Computed values

Q: What does harmonic transition-state theory on r²SCAN+rVV10//rev-vdW-DF2 give for the surface reaction H<sub>2</sub>O* → OH* + H* over Ru(10-15) at a Me-amd coverage of 2.4 per nm² (1.69 nm² cell, Me-amd: N,N'-dimethylacetamidinate) (remark: the same calculation in rev-vdW-DF2 missed its lab check on clean surfaces' barriers; any barrier to entering the layer is left out)?
A: The log10 of the reaction probability per collision from the gas (300 °C, if the layer doesn't block it) is -1.2.

Q: What does harmonic transition-state theory on rev-vdW-DF2 give for Ir(acac)(CO)<sub>2</sub>* → Ir(acac)(CO)* + CO* on Ir(211) (H precoverage 5.5 nm⁻²) (1.82 nm² cell, acac: acetylacetonate) (remark: this method missed its lab check on clean surfaces' barriers; may be too fast, as any rise to the separated fragments isn't counted)?
A: The log10 of the reaction probability per collision from the gas (300 °C, if the layer doesn't block it) is 0.0.

Task: estimate the harmonic transition-state theory on RPBE//rev-vdW-DF2 result for the reaction HI* → H* + I* on Rh(111) precovered with 1.9 (Cp) per nm² (1.57 nm² cell) (remark: any barrier to entering the layer is left out; the saddle is mainly another motion than the bond's breaking).
Answer: log10 of the reaction probability per collision from the gas (300 °C, if the layer doesn't block it) -3.8

Task: estimate the harmonic transition-state theory on optB88-vdW//rev-vdW-DF2 result for the reaction Mo(PhMe)2* → Mo(cyclo[C(CH2)CHCHCHCHCH])(PhMe)* + H* on Mo(110) precovered with 9.1 CO per nm² (periodic surface cell of 1.75 square nanometres) (remark: the same calculation in rev-vdW-DF2 missed its lab check on clean surfaces' barriers; any barrier to entering the layer is left out; may be too fast, as any rise to the separated fragments isn't counted).
Answer: log10 of the reaction probability per collision from the gas (300 °C, if the layer doesn't block it) 0.0